First-principles data

Formula & Symmetry & System & Method & Remark & Result \\
\hline
CdBeSe$_{2}$ & Pna2$_{1}$ & positive charge carriers (holes) & r²SCAN with spin–orbit coupling & - & S (900 K, doping 1e+18 cm⁻³) 660 μV K⁻¹; S (900 K, doping 1e+19 cm⁻³) 463 μV K⁻¹; S (900 K, doping 1e+20 cm⁻³) 271 μV K⁻¹; S (900 K, doping 1e+21 cm⁻³) 107 μV K⁻¹ \\
Cu$_{2}$AlBS$_{4}$ & I$\bar{4}$ & n-type carriers & HSE06 with spin–orbit coupling & - & S (900 K, doping 1e+18 cm⁻³) -575 μV K⁻¹; S (900 K, doping 1e+19 cm⁻³) -379 μV K⁻¹; S (900 K, doping 1e+20 cm⁻³) -210 μV K⁻¹; S (900 K, doping 1e+21 cm⁻³) -109 μV K⁻¹ \\
BaCaMgTe$_{3}$ & Cmcm & positive charge carriers (holes) & r²SCAN with spin–orbit coupling & - & S (900 K, doping 1e+18 cm⁻³) 649 μV K⁻¹; S (900 K, doping 1e+19 cm⁻³) 452 μV K⁻¹; S (900 K, doping 1e+20 cm⁻³) 263 μV K⁻¹; S (900 K, doping 1e+21 cm⁻³) 102 μV K⁻¹ \\
Ba3SrTa2O9 & P-3m1 & electrons & r²SCAN with spin–orbit coupling & - & S (900 K, doping 1e+18 cm⁻³) -752 μV K⁻¹; S (900 K, doping 1e+19 cm⁻³) -554 μV K⁻¹; S (900 K, doping 1e+20 cm⁻³) -358 μV K⁻¹; S (900 K, doping 1e+21 cm⁻³) -169 μV K⁻¹ \\
Ba$_{3}$CaGe$_{2}$ & Ibam & positive charge carriers (holes) & HSE06 with spin–orbit coupling & - & S (900 K, doping 1e+18 cm⁻³) -48 μV K⁻¹; S (900 K, doping 1e+19 cm⁻³) 166 μV K⁻¹; S (900 K, doping 1e+20 cm⁻³) 228 μV K⁻¹; S (900 K, doping 1e+21 cm⁻³) 84 μV K⁻¹ \\
BaTaS$_{3}$ & P6$_{3}$/mmc & n-type carriers & r²SCAN with spin–orbit coupling & The undoped crystal's own electrons and holes change the coefficient by 10 μV/K or more up to 10²¹ per cm³ at 300 K, up to 10²¹ at 600 K and up to 10²¹ at 900 K, and the second set's often at heavier doping and lower temperature too. Those values, of which some even have their sign reversed, hang on the overlap, and on giving electrons and holes the same relaxation time. r2SCAN can close a real gap & S (900 K, doping 1e+18 cm⁻³) 4 μV K⁻¹; S (900 K, doping 1e+19 cm⁻³) 4 μV K⁻¹; S (900 K, doping 1e+20 cm⁻³) 5 μV K⁻¹; S (900 K, doping 1e+21 cm⁻³) 11 μV K⁻¹ \\
Cs$_{2}$Mg(H$_{2}$P$_{2}$O$_{7}$)$_{2}$·2H$_{2}$O & P$\bar{1}$ & n-type carriers & HSE06 with spin–orbit coupling & - & S (900 K, doping 1e+18 cm⁻³) -546 μV K⁻¹; S (900 K, doping 1e+19 cm⁻³) -350 μV K⁻¹; S (900 K, doping 1e+20 cm⁻³) -166 μV K⁻¹ \\
Ba$_{2}$BiVO$_{6}$ & Cmc2$_{1}$ & n-type carriers & HSE06 with spin–orbit coupling & - & S (900 K, doping 1e+18 cm⁻³) -678 μV K⁻¹; S (900 K, doping 1e+19 cm⁻³) -480 μV K⁻¹; S (900 K, doping 1e+20 cm⁻³) -281 μV K⁻¹; S (900 K, doping 1e+21 cm⁻³) -77 μV K⁻¹ \\
CaMg$_{5}$Bi$_{4}$ & P$\bar{3}$m1 & n-type carriers & HSE06 with spin–orbit coupling & - & S (900 K, doping 1e+18 cm⁻³) -77 μV K⁻¹; S (900 K, doping 1e+19 cm⁻³) -85 μV K⁻¹; S (900 K, doping 1e+20 cm⁻³) -132 μV K⁻¹; S (900 K, doping 1e+21 cm⁻³) -51 μV K⁻¹ \\
TiFeCoGa & F$\bar{4}$3m & positive charge carriers (holes) & r²SCAN with spin–orbit coupling & The undoped crystal's own electrons and holes change the coefficient by 10 μV/K or more up to 10¹⁹ per cm³ at 300 K, up to 10²⁰ at 600 K and up to 10²⁰ at 900 K, and the second set's often at heavier doping and lower temperature too. Those values hang on the gap, and on giving electrons and holes the same relaxation time. HSE06 gives these bands a gap of 1.01 eV & S (900 K, doping 1e+18 cm⁻³) 26 μV K⁻¹; S (900 K, doping 1e+19 cm⁻³) 28 μV K⁻¹; S (900 K, doping 1e+20 cm⁻³) 52 μV K⁻¹; S (900 K, doping 1e+21 cm⁻³) 76 μV K⁻¹ \\
Sb8Se3S9 & P-1 & holes & HSE06 & - & S (900 K, doping 1e+18 cm⁻³) 725 μV K⁻¹; S (900 K, doping 1e+19 cm⁻³) 527 μV K⁻¹; S (900 K, doping 1e+20 cm⁻³) 330 μV K⁻¹; S (900 K, doping 1e+21 cm⁻³) 144 μV K⁻¹ \\
Ba$_{6}$Y$_{2}$W$_{3}$O$_{18}$ & R$\bar{3}$m & positive charge carriers (holes) & r²SCAN with spin–orbit coupling & - & S (900 K, doping 1e+18 cm⁻³) 862 μV K⁻¹; S (900 K, doping 1e+19 cm⁻³) 664 μV K⁻¹; S (900 K, doping 1e+20 cm⁻³) 465 μV K⁻¹; S (900 K, doping 1e+21 cm⁻³) 266 μV K⁻¹ \\
AgInS$_{2}$ & R$\bar{3}$m & positive charge carriers (holes) & HSE06 with spin–orbit coupling & - & S (900 K, doping 1e+18 cm⁻³) 260 μV K⁻¹; S (900 K, doping 1e+19 cm⁻³) 576 μV K⁻¹; S (900 K, doping 1e+20 cm⁻³) 395 μV K⁻¹; S (900 K, doping 1e+21 cm⁻³) 203 μV K⁻¹ \\
HfSnO$_{3}$ & R$\bar{3}$ & n-type carriers & r²SCAN with spin–orbit coupling & - & S (900 K, doping 1e+18 cm⁻³) -767 μV K⁻¹; S (900 K, doping 1e+19 cm⁻³) -568 μV K⁻¹; S (900 K, doping 1e+20 cm⁻³) -370 μV K⁻¹; S (900 K, doping 1e+21 cm⁻³) -171 μV K⁻¹ \\
BaZr(BO$_{3}$)$_{2}$ & R$\bar{3}$c & positive charge carriers (holes) & r²SCAN with spin–orbit coupling & - & S (900 K, doping 1e+18 cm⁻³) 779 μV K⁻¹; S (900 K, doping 1e+19 cm⁻³) 581 μV K⁻¹; S (900 K, doping 1e+20 cm⁻³) 383 μV K⁻¹; S (900 K, doping 1e+21 cm⁻³) 191 μV K⁻¹ \\
Cu$_{2}$ZnIn$_{2}$S$_{5}$ & Cm & n-type carriers & HSE06 with spin–orbit coupling & - & S (900 K, doping 1e+18 cm⁻³) -415 μV K⁻¹; S (900 K, doping 1e+19 cm⁻³) -226 μV K⁻¹; S (900 K, doping 1e+20 cm⁻³) -83 μV K⁻¹ \\
Ba3GeO4 & Pmn21 & holes & HSE06 with spin–orbit coupling & - & S (900 K, doping 1e+18 cm⁻³) 719 μV K⁻¹; S (900 K, doping 1e+19 cm⁻³) 521 μV K⁻¹; S (900 K, doping 1e+20 cm⁻³) 326 μV K⁻¹; S (900 K, doping 1e+21 cm⁻³) 153 μV K⁻¹ \\
InF & P4/nmm & positive charge carriers (holes) & r²SCAN with spin–orbit coupling & The undoped crystal's own electrons and holes change the coefficient by 10 μV/K or more up to 10²¹ per cm³ at 300 K, up to 10²¹ at 600 K and up to 10²¹ at 900 K, and the second set's often at heavier doping and lower temperature too. Those values, of which some even have their sign reversed, hang on the overlap, and on giving electrons and holes the same relaxation time. r2SCAN can close a real gap. HSE06 gives these bands no gap & S (900 K, doping 1e+18 cm⁻³) -21 μV K⁻¹; S (900 K, doping 1e+19 cm⁻³) -21 μV K⁻¹; S (900 K, doping 1e+20 cm⁻³) -20 μV K⁻¹; S (900 K, doping 1e+21 cm⁻³) -5 μV K⁻¹ \\
alpha-Zr$_{2}$N$_{2}$S & - & positive charge carriers (holes) & r²SCAN with spin–orbit coupling & The undoped crystal's own electrons and holes change the coefficient by 10 μV/K or more up to 10¹⁸ per cm³ at 900 K, and the second set's often at heavier doping and lower temperature too. Those values hang on the gap, and on giving electrons and holes the same relaxation time. r2SCAN usually makes a gap too narrow. HSE06 gives these bands a gap of 1.42 eV & S (900 K, doping 1e+18 cm⁻³) 482 μV K⁻¹; S (900 K, doping 1e+19 cm⁻³) 369 μV K⁻¹; S (900 K, doping 1e+20 cm⁻³) 191 μV K⁻¹; S (900 K, doping 1e+21 cm⁻³) 81 μV K⁻¹ \\
SrGeTeO$_{6}$ & P312 & n-type carriers & HSE06 with spin–orbit coupling & - & S (900 K, doping 1e+18 cm⁻³) -542 μV K⁻¹; S (900 K, doping 1e+19 cm⁻³) -345 μV K⁻¹; S (900 K, doping 1e+20 cm⁻³) -163 μV K⁻¹ \\
Ca$_{2}$MgWN$_{4}$ & Pmn2$_{1}$ & positive charge carriers (holes) & HSE06 with spin–orbit coupling & - & S (900 K, doping 1e+18 cm⁻³) 786 μV K⁻¹; S (900 K, doping 1e+19 cm⁻³) 587 μV K⁻¹; S (900 K, doping 1e+20 cm⁻³) 390 μV K⁻¹; S (900 K, doping 1e+21 cm⁻³) 199 μV K⁻¹ \\
Sr7W4O19 & C2/m & holes & HSE06 with spin–orbit coupling & The holes are so heavy that they may hop rather than move in bands, which the calculation assumes & S (900 K, doping 1e+18 cm⁻³) 858 μV K⁻¹; S (900 K, doping 1e+19 cm⁻³) 659 μV K⁻¹; S (900 K, doping 1e+20 cm⁻³) 461 μV K⁻¹; S (900 K, doping 1e+21 cm⁻³) 262 μV K⁻¹ \\
C$_{10}$H$_{14}$B$_{2}$CdCl$_{4}$N$_{2}$O$_{4}$ & P$\bar{1}$ & positive charge carriers (holes) & HSE06 with spin–orbit coupling & - & S (900 K, doping 1e+18 cm⁻³) 769 μV K⁻¹; S (900 K, doping 1e+19 cm⁻³) 570 μV K⁻¹; S (900 K, doping 1e+20 cm⁻³) 371 μV K⁻¹; S (900 K, doping 1e+21 cm⁻³) 167 μV K⁻¹ \\
Ba3YIrO6 & R-3c & holes & HSE06 with spin–orbit coupling & The holes are so heavy that they may hop rather than move in bands, which the calculation assumes & S (900 K, doping 1e+18 cm⁻³) 793 μV K⁻¹; S (900 K, doping 1e+19 cm⁻³) 594 μV K⁻¹; S (900 K, doping 1e+20 cm⁻³) 395 μV K⁻¹; S (900 K, doping 1e+21 cm⁻³) 191 μV K⁻¹ \\
SrTa$_{2}$V$_{2}$O$_{11}$ & Cm & n-type carriers & HSE06 with spin–orbit coupling & - & S (900 K, doping 1e+18 cm⁻³) -695 μV K⁻¹; S (900 K, doping 1e+19 cm⁻³) -497 μV K⁻¹; S (900 K, doping 1e+20 cm⁻³) -304 μV K⁻¹; S (900 K, doping 1e+21 cm⁻³) -146 μV K⁻¹ \\
monoclinic As$_{2}$Se$_{3}$ & - & positive charge carriers (holes) & HSE06 with spin–orbit coupling & - & S (900 K, doping 1e+18 cm⁻³) 695 μV K⁻¹; S (900 K, doping 1e+19 cm⁻³) 496 μV K⁻¹; S (900 K, doping 1e+20 cm⁻³) 300 μV K⁻¹; S (900 K, doping 1e+21 cm⁻³) 122 μV K⁻¹ \\
KLi$_{6}$TaO$_{6}$ & R$\bar{3}$m & n-type carriers & HSE06 with spin–orbit coupling & - & S (900 K, doping 1e+18 cm⁻³) -803 μV K⁻¹; S (900 K, doping 1e+19 cm⁻³) -604 μV K⁻¹; S (900 K, doping 1e+20 cm⁻³) -406 μV K⁻¹; S (900 K, doping 1e+21 cm⁻³) -204 μV K⁻¹ \\
BaAsS$_{2}$ & P2$_{1}$/c & positive charge carriers (holes) & r²SCAN with spin–orbit coupling & - & S (900 K, doping 1e+18 cm⁻³) 728 μV K⁻¹; S (900 K, doping 1e+19 cm⁻³) 532 μV K⁻¹; S (900 K, doping 1e+20 cm⁻³) 333 μV K⁻¹; S (900 K, doping 1e+21 cm⁻³) 129 μV K⁻¹ \\
CdZnGe$_{2}$As$_{4}$ & I$\bar{4}$ & n-type carriers & r²SCAN with spin–orbit coupling & The undoped crystal's own electrons and holes change the coefficient by 10 μV/K or more up to 10¹⁸ per cm³ at 600 K and up to 10¹⁸ at 900 K, and the second set's often at heavier doping and lower temperature too. Those values hang on the gap, and on giving electrons and holes the same relaxation time. r2SCAN usually makes a gap too narrow. HSE06 gives these bands a gap of 0.69 eV & S (900 K, doping 1e+18 cm⁻³) -139 μV K⁻¹; S (900 K, doping 1e+19 cm⁻³) -131 μV K⁻¹ \\
HoMgIn & P$\bar{6}$2m & positive charge carriers (holes) & HSE06 & - & S (900 K, doping 1e+18 cm⁻³) -27 μV K⁻¹; S (900 K, doping 1e+19 cm⁻³) -26 μV K⁻¹; S (900 K, doping 1e+20 cm⁻³) -25 μV K⁻¹; S (900 K, doping 1e+21 cm⁻³) 25 μV K⁻¹ \\
anti-K2NiF4-type Ca$_{4}$Bi$_{2}$O & - & positive charge carriers (holes) & HSE06 with spin–orbit coupling & - & S (900 K, doping 1e+18 cm⁻³) 514 μV K⁻¹; S (900 K, doping 1e+19 cm⁻³) 337 μV K⁻¹; S (900 K, doping 1e+20 cm⁻³) 158 μV K⁻¹ \\
CdS & R3m & electrons & r²SCAN with spin–orbit coupling & - & S (900 K, doping 1e+18 cm⁻³) -409 μV K⁻¹; S (900 K, doping 1e+19 cm⁻³) -220 μV K⁻¹; S (900 K, doping 1e+20 cm⁻³) -79 μV K⁻¹ \\